crystal  case  functional  remark  Ti–Br bond length [Å]  titanium–oxygen bond distance to the surface [Å]  height relative to the topmost heavy atom of the surface before adsorption [Å]
hydroxylated anatase TiO2(001) surface (4.7 terminal OH/nm²)  Ti atom (in Br2Ti; bonded to 2 Br, and to 2 O of the surface) of the adsorbed product of the step O-H* + O-TiBr3* → (O)2TiBr2* + HBr (earlier: TiBr4 binds at O-H and loses Br as HBr), coverage 0.78 × 10¹⁴ cm⁻²  r2SCAN+rVV10  the real surface's full reconstruction is left out; the product may have lower forms  2.37  1.76  1.1